DFT results

r2SCAN, with independent particles predicts that tetragonal Mg5SeS4 (#139) (gap: own, wavelength: 2000, height: 400) has a n_max at 2000 nm of 2.31.